According to r²SCAN+rVV10, Sn₃S₂I₂ (space group C2/m) has an effective hole mass along a direction tilted 22° from the normal to the a–b plane of 0.24 m_0, a hole mass m_h at 4 degrees from [101̄] of 0.42 m_0 and an effective mass of holes in the b direction of 0.51 m_0. In experiments on Si (Fd-3m), the cohesive energy is 4.66 eV per atom (enthalpy of sublimation). In experiments on Si (cubic, Fd-3m), the density is 2.33 g/cm³ (298 K). At the DFT-r2SCAN level, clathrate-I Si shows a hull distance of 93 meV atom⁻¹, an E_coh of 4.58 eV/atom and a calculated density of 2.03 g/cm3. At the DFT-r2SCAN level, NbMo14Al (space group Cmmm) shows an average QTAIM charge of Nb of 0.67 e, an average QTAIM charge of Mo of -0.11 e and an average QTAIM charge of Al of 0.91 e. According to DFT-r2SCAN, Hf₂Nb₂Ru (space group I4/mmm) has an interband ε_2 at 0.5 eV of 88, an interband ε_2 at 0.75 eV of 45, an interband ε_2 at 1 eV of 42, an interband ε_2 at 1.25 eV of 32, an interband ε_2 at 1.5 eV of 22 and an interband ε_2 at 2 eV of 23.